formula	symmetry	case	method	remark	CBM effective mass [mₑ]
antiperovskite BiCa$_3$N	-	-	LDA	doubtful: the gap is so narrow that the bands may be inverted	0.11
ordered GaTe$_{0.5}$Se$_{0.5}$	P$\bar{3}$m1, No. 164	-	LDA	doubtful: the gap is so narrow that the bands may be inverted	0.05
SSeW	R3m, No. 160	isolated sheet, 3 ML	RPBE	doubtful	0.66
AgBr$_4$Ga	C2/m, No. 12	isolated sheet, 2 ML	PBE+D3	-	0.50
ordered Mg$_{0.2}$Zn$_{0.2}$Cd$_{0.6}$O	Cm, No. 8	-	PBEsol	doubtful: the gap is so narrow that the bands may be inverted	0.07
ordered SnS$_{1.25}$Se$_{0.75}$	P3m1, No. 156	-	PBE+D3(BJ)	-	0.61
ordered LiTa$_{0.5}$Nb$_{0.5}$O$_3$	C2, No. 5	-	PBE	-	1.75
portlandite (CaH$_2$O$_2$)	-	isolated sheet, 2 ML	GLLB-SC	-	0.63